Ba₄ZnCuH₁₂ [Cmmm] / OFR2 (remark: doubtful: it includes the strain energy of another functional's geometry) / Ba₂CuH₆–Ba₂ZnH₆ mixing energy (I4/mmm endmembers as reference): 9.800 meV per atom